Computed values

compound & space group & case & functional & remark & segregation energy to the dislocation for charge state -1, sign chosen so that positive means attraction [eV] \\
\hline
SiC & P63mc & In on Si's site at the Si core of the basal 90° Shockley partial, 4H polytype, Burgers vector 1/3⟨1-100⟩, line along ⟨11-20⟩, glide plane (0001), core structure: glide set, with the double-period reconstruction, one defect per 12.3 Å of line & dielectric-dependent r²SCAN hybrid on r²SCAN geometries & the same calculation in r2SCAN missed its lab check in Si & 1.25 \\